Formula  Symmetry  Functional  Result
Co2MnGa  P4/mmm  r²SCAN  bare intraband plasma frequency ħω_p 3.74 eV; smallest principal Drude plasma energy ħω_p 3.56 eV; position of the lowest plasmon resonance 17.26 eV; total solar absorptance of an opaque surface 47 %; visible light transmittance of a 10 nm film 24 %; energy width ΔE of the hyperbolic window 0.00 eV
In4Bi3  R-3  r2SCAN+rVV10  bare intraband plasma frequency ħω_p 4.42 eV; smallest principal Drude plasma energy ħω_p 3.47 eV; position of the lowest plasmon resonance 12.26 eV; −ε′/ε″ (633 nm) 0.63; total solar absorptance of an opaque surface 25 %; visible light transmittance of a 10 nm film 13 %
Y2MgIr4Si3  P-4m2  r²SCAN  bare intraband plasma frequency ħω_p 3.97 eV; smallest principal Drude plasma energy ħω_p 3.69 eV; position of the lowest plasmon resonance 19.05 eV; total solar absorptance of an opaque surface 46 %; visible light transmittance of a 10 nm film 26 %; energy width ΔE of the hyperbolic window 0.00 eV
ZnSc6S5  C2/m  r²SCAN  bare intraband plasma frequency ħω_p 3.38 eV; smallest principal Drude plasma energy ħω_p 3.29 eV; position of the lowest plasmon resonance 18.74 eV; −ε′/ε″ (633 nm) 0.51; total solar absorptance of an opaque surface 45 %; visible light transmittance of a 10 nm film 43 %
D03 Ta3W  Fm-3m  r²SCAN  bare intraband plasma frequency ħω_p 8.36 eV; position of the lowest plasmon resonance 23.31 eV; −ε′/ε″ (633 nm) 0.02; total solar absorptance of an opaque surface 34 %; visible light transmittance of a 10 nm film 30 %; mean ε2 over 800–2500 nm (interband only, no Drude term) 8.4
Ta3RuAl2C  Fd-3m  r²SCAN  bare intraband plasma frequency ħω_p 2.45 eV; position of the lowest plasmon resonance 20.19 eV; total solar absorptance of an opaque surface 44 %; visible light transmittance of a 10 nm film 20 %; mean ε2 over 800–2500 nm (interband only, no Drude term) 42
ZrNiZn2  F-43m  r²SCAN  bare intraband plasma frequency ħω_p 3.03 eV; position of the lowest plasmon resonance 15.27 eV; interband threshold energy Eib 0.37 eV; −ε′/ε″ (633 nm) 0.07; total solar absorptance of an opaque surface 46 %; visible light transmittance of a 10 nm film 32 %
Nb5Si  Cmmm  r²SCAN  bare intraband plasma frequency ħω_p 3.72 eV; smallest principal Drude plasma energy ħω_p 3.40 eV; position of the lowest plasmon resonance 20.87 eV; −ε′/ε″ (633 nm) 0.25; total solar absorptance of an opaque surface 36 %; visible light transmittance of a 10 nm film 18 %
Zr2Ru  Cmcm  r²SCAN  bare intraband plasma frequency ħω_p 4.11 eV; smallest principal Drude plasma energy ħω_p 3.49 eV; position of the lowest plasmon resonance 13.04 eV; total solar absorptance of an opaque surface 40 %; visible light transmittance of a 10 nm film 17 %; energy width ΔE of the hyperbolic window 0.00 eV
SrCa2Pd8Pt  R-3m  r²SCAN  bare intraband plasma frequency ħω_p 3.00 eV; smallest principal Drude plasma energy ħω_p 2.28 eV; position of the lowest plasmon resonance 8.59 eV; −ε′/ε″ (633 nm) 0.37; total solar absorptance of an opaque surface 38 %; visible light transmittance of a 10 nm film 26 %
Sc3NiPd2Ga3  P-62m  r²SCAN  bare intraband plasma frequency ħω_p 3.75 eV; smallest principal Drude plasma energy ħω_p 3.07 eV; position of the lowest plasmon resonance 13.14 eV; total solar absorptance of an opaque surface 43 %; visible light transmittance of a 10 nm film 22 %; energy width ΔE of the hyperbolic window 0.00 eV
HoAu3Al7  R-3c  r²SCAN  bare intraband plasma frequency ħω_p 3.62 eV; smallest principal Drude plasma energy ħω_p 2.39 eV; position of the lowest plasmon resonance 15.65 eV; total solar absorptance of an opaque surface 43 %; visible light transmittance of a 10 nm film 14 %; energy width ΔE of the hyperbolic window 0.00 eV
Ba2AuZn3In4  P-4m2  r²SCAN  bare intraband plasma frequency ħω_p 4.79 eV; smallest principal Drude plasma energy ħω_p 3.85 eV; position of the lowest plasmon resonance 10.18 eV; −ε′/ε″ (633 nm) 0.46; total solar absorptance of an opaque surface 37 %; visible light transmittance of a 10 nm film 29 %
Sc2RuPdGa4  Amm2  r²SCAN  bare intraband plasma frequency ħω_p 3.95 eV; smallest principal Drude plasma energy ħω_p 3.26 eV; position of the lowest plasmon resonance 14.63 eV; −ε′/ε″ (633 nm) 0.06; total solar absorptance of an opaque surface 42 %; visible light transmittance of a 10 nm film 29 %
NbRh3Al2  P4/mmm  r²SCAN  bare intraband plasma frequency ħω_p 5.45 eV; smallest principal Drude plasma energy ħω_p 5.28 eV; position of the lowest plasmon resonance 20.96 eV; total solar absorptance of an opaque surface 42 %; visible light transmittance of a 10 nm film 20 %; energy width ΔE of the hyperbolic window 0.00 eV
Ba2Pt4ZnGa3  P-4m2  r²SCAN  bare intraband plasma frequency ħω_p 4.73 eV; smallest principal Drude plasma energy ħω_p 3.31 eV; position of the lowest plasmon resonance 11.98 eV; −ε′/ε″ (633 nm) 0.41; total solar absorptance of an opaque surface 38 %; visible light transmittance of a 10 nm film 35 %
BaCuAl6  P4/mmm  r²SCAN  bare intraband plasma frequency ħω_p 4.52 eV; smallest principal Drude plasma energy ħω_p 3.14 eV; position of the lowest plasmon resonance 12.76 eV; total solar absorptance of an opaque surface 40 %; visible light transmittance of a 10 nm film 15 %; energy width ΔE of the hyperbolic window 0.00 eV
SrCaMg2Ni  P4/mmm  r²SCAN  bare intraband plasma frequency ħω_p 3.81 eV; smallest principal Drude plasma energy ħω_p 3.57 eV; position of the lowest plasmon resonance 10.33 eV; −ε′/ε″ (633 nm) 0.24; total solar absorptance of an opaque surface 43 %; visible light transmittance of a 10 nm film 36 %
Y4Rh2Zn5  P2/m  r²SCAN  bare intraband plasma frequency ħω_p 4.07 eV; smallest principal Drude plasma energy ħω_p 3.89 eV; position of the lowest plasmon resonance 12.50 eV; −ε′/ε″ (633 nm) 0.56; total solar absorptance of an opaque surface 34 %; visible light transmittance of a 10 nm film 31 %
La2IrGe3  Fmmm  r²SCAN  bare intraband plasma frequency ħω_p 1.91 eV; smallest principal Drude plasma energy ħω_p 1.81 eV; position of the lowest plasmon resonance 13.61 eV; total solar absorptance of an opaque surface 51 %; visible light transmittance of a 10 nm film 27 %; energy width ΔE of the hyperbolic window 0.00 eV
Ag4Al5  P-1  r²SCAN  bare intraband plasma frequency ħω_p 6.44 eV; smallest principal Drude plasma energy ħω_p 6.12 eV; −ε′/ε″ (633 nm) 1.2; total solar absorptance of an opaque surface 20 %; visible light transmittance of a 10 nm film 17 %; mean ε2 over 800–2500 nm (interband only, no Drude term) 71
Pd7Bi2  P42/mnm  r²SCAN  bare intraband plasma frequency ħω_p 3.53 eV; smallest principal Drude plasma energy ħω_p 3.47 eV; −ε′/ε″ (633 nm) 0.36; total solar absorptance of an opaque surface 36 %; visible light transmittance of a 10 nm film 23 %; energy width ΔE of the hyperbolic window 0.00 eV
CaMg3Cu2  P6/mmm  r²SCAN  bare intraband plasma frequency ħω_p 5.93 eV; smallest principal Drude plasma energy ħω_p 5.19 eV; position of the lowest plasmon resonance 10.47 eV; −ε′/ε″ (633 nm) 2.0; total solar absorptance of an opaque surface 20 %; visible light transmittance of a 10 nm film 41 %
sudburyite (palladium antimonide)  P63/mmc  r²SCAN  bare intraband plasma frequency ħω_p 6.85 eV; smallest principal Drude plasma energy ħω_p 6.78 eV; position of the lowest plasmon resonance 15.25 eV; −ε′/ε″ (633 nm) 0.99; total solar absorptance of an opaque surface 28 %; visible light transmittance of a 10 nm film 29 %
BaRh2  Fd-3m  r²SCAN  bare intraband plasma frequency ħω_p 3.97 eV; position of the lowest plasmon resonance 8.86 eV; −ε′/ε″ (633 nm) 0.16; total solar absorptance of an opaque surface 40 %; visible light transmittance of a 10 nm film 27 %; mean ε2 over 800–2500 nm (interband only, no Drude term) 42
Y3Cu4Zn2  Amm2  r²SCAN  bare intraband plasma frequency ħω_p 4.23 eV; smallest principal Drude plasma energy ħω_p 3.25 eV; position of the lowest plasmon resonance 13.03 eV; −ε′/ε″ (633 nm) 0.10; total solar absorptance of an opaque surface 36 %; visible light transmittance of a 10 nm film 30 %
Mg8Ir2Pd  Immm  r²SCAN  bare intraband plasma frequency ħω_p 5.09 eV; smallest principal Drude plasma energy ħω_p 4.18 eV; position of the lowest plasmon resonance 12.51 eV; −ε′/ε″ (633 nm) 0.55; total solar absorptance of an opaque surface 33 %; visible light transmittance of a 10 nm film 30 %
Ba2Au3ZnIn4  P-4m2  r²SCAN  bare intraband plasma frequency ħω_p 4.64 eV; smallest principal Drude plasma energy ħω_p 3.80 eV; position of the lowest plasmon resonance 10.20 eV; −ε′/ε″ (633 nm) 0.71; total solar absorptance of an opaque surface 36 %; visible light transmittance of a 10 nm film 32 %
Mg5GaSn6  Cmmm  r²SCAN  bare intraband plasma frequency ħω_p 7.75 eV; smallest principal Drude plasma energy ħω_p 6.15 eV; position of the lowest plasmon resonance 12.97 eV; −ε′/ε″ (633 nm) 0.95; total solar absorptance of an opaque surface 18 %; visible light transmittance of a 10 nm film 15 %
In3Ga4Sn  Pmmn  r²SCAN  bare intraband plasma frequency ħω_p 6.51 eV; smallest principal Drude plasma energy ħω_p 5.41 eV; position of the lowest plasmon resonance 12.42 eV; −ε′/ε″ (633 nm) 1.5; total solar absorptance of an opaque surface 14 %; visible light transmittance of a 10 nm film 11 %
Mg5Ni6Ge  Immm  r²SCAN  bare intraband plasma frequency ħω_p 5.03 eV; smallest principal Drude plasma energy ħω_p 4.76 eV; position of the lowest plasmon resonance 15.03 eV; −ε′/ε″ (633 nm) 0.42; total solar absorptance of an opaque surface 38 %; visible light transmittance of a 10 nm film 39 %
Ca2Al7  R-3m  r²SCAN  bare intraband plasma frequency ħω_p 4.45 eV; smallest principal Drude plasma energy ħω_p 4.03 eV; position of the lowest plasmon resonance 13.75 eV; −ε′/ε″ (633 nm) 0.53; total solar absorptance of an opaque surface 27 %; visible light transmittance of a 10 nm film 16 %